According to hybrid DFT (HSE06), RhCu3Al3 (R3m) has a calculated band gap of 0.00 eV.

According to rev-vdW-DF2, Ge2Sb4SeTe7 (Pm) (strained +1.12% in shear between [010] and [001]) (remark: doubtful: the gap is so narrow that the bands may be crossed or inverted) has a calculated band gap of 0.13 eV.

According to GLLB-SC, Tl2GeSe3 (P-1) (under biaxial strain of +0.75% in the (001) plane) has a calculated band gap of 2.13 eV. In the lab, unstrained Tl2GeSe3 (triclinic, P-1) shows a band gap of 1.7 eV.

At the hybrid DFT (HSE06) level, Al4GaRhSc (P4/mmm) shows a calculated band gap of 0.00 eV.

At the GW (G₀W₀@HSE06) level, TiCdSi2O7 (C2) shows a calculated band gap of 5.70 eV.

According to r2SCAN+D3(BJ), PtNbSe3Te (Cm) has a calculated band gap of 0.00 eV.

At the SCAN level, AlGa3Au2Ca2 (Cm) (pressure: 8 GPa) shows a calculated band gap of 0.00 eV.

According to r2SCAN+SOC, LuAgMo2O8 (P-3m1) (at 5 GPa) has a calculated band gap of 3.07 eV. In experiments on LuAgMo2O8 (scheelite-type, I41/a) at ambient pressure, the band gap is 3.08 eV.

At the DFT (LDA) level, Pd2NpSi2 (I4/mmm) (under biaxial strain of +1.2% in the (110) plane) (remark: not the ground state) shows a calculated band gap of 0.00 eV.

At the MS2 level, Zn2Pb2SeTe3 (P-4m2) (remark: doubtful: the gap is so narrow that the bands may be crossed or inverted) shows a calculated band gap of 0.07 eV.

According to hybrid DFT (HSE06), ZnCsP (P-6m2) (under uniaxial strain of -0.8% in the [1-100] direction) has a calculated band gap of 1.41 eV.

At the MS2 level, NbHfSrNaO6 (F-43m) shows a calculated band gap of 2.82 eV.

According to r2SCANh, PdCo2SiO4 (Fmm2) has a calculated band gap of 0.92 eV.

According to evGW0@r2SCAN, α-Bi2O3 (P21/c) (under uniaxial strain of +1% in the [100] direction) has a calculated band gap of 3.19 eV. In the lab, unstrained Bi2O3 (P21/c) shows a band gap of 2.8 eV (approximate).

According to DFT (r2SCAN), SiC2N4 (Pn-3m) (+3% biaxial strain parallel to (001), zero out-of-plane strain) has a calculated band gap of 4.68 eV.

At the WC level, PtRuCa2O6 (C2/m) shows a calculated band gap of 0.00 eV.

At the DFT (r2SCAN) level, CoMn3 (I4/mmm) shows a calculated band gap of 0.00 eV.

According to DFT (r2SCAN), a two-dimensional structure of CoI2 (with the lattice vectors of CdI2) has a calculated band gap of 1.35 eV.

According to hybrid DFT (HSE06), ordered Mg0.8Zn0.2S (R-3m) (with the lattice vectors of Mg4ZnSe5) has a calculated band gap of 2.57 eV.

According to DFT (PBEsol), Nb5B6 (Cmmm) (+1% biaxial strain in the (001) plane, other dimensions held) has a calculated band gap of 0.00 eV.

According to SG4, Sb2Se3 (R-3m) (pressure: 2 GPa) has a calculated band gap of 0.00 eV. As measured, Sb2Se3 (Pnma) at ambient pressure has a band gap of 1.15 eV.

According to DFT (r2SCAN), AgZrPO5 (C2/c) has a calculated band gap of 3.40 eV.

According to evGW0@PBEsol, Pb2BaTe3 (P-3m1) (+1% biaxial strain parallel to (0001), zero out-of-plane strain) has a calculated band gap of 1.75 eV.

At the r2SCAN+D3(BJ) level, CS2 (Cmce) (pressure: 1 GPa) shows a calculated band gap of 2.95 eV.